## Al$_{28}$C$_{21}$F [R3], nonmagnetic calculation
r²SCAN results
cell volume per atom: 11 Å^3/atom

## V$_{3}$O$_{7}$ (trivanadium heptoxide) [I4/mmm]
r²SCAN results
enthalpy of formation: -2.5 eV atom⁻¹
measured: V3O7 (C2/c): formation enthalpy = -2327.9 kJ/mol, or -2.4127 eV/atom (298 K)

## Bi4Cu4W7O29(SO3) [P1]
r²SCAN results
cell volume per atom: 13 Å^3/atom

## KCaAsTe$_{3}$ [P2$_{1}$/c]
HSE results
calculated E$_{g}$^dir: 1.50 eV

## Sc6Se2S3 [C2/m]
r²SCAN results
enthalpy of formation: -1.8 eV atom⁻¹

## Y$_{2}$(CN$_{2}$)NBr [Cmmm]
r2SCAN+rVV10 results
total magnetic moment per atom: 0.0 μB per atom

## Ba3NbO6 [P1]
r²SCAN results
enthalpy of formation: -2.9 eV atom⁻¹

## CuTa$_{2}$Te$_{4}$ [P2$_{1}$/m]
r2SCAN+rVV10 results
total magnetic moment per atom: 0.0 μB per atom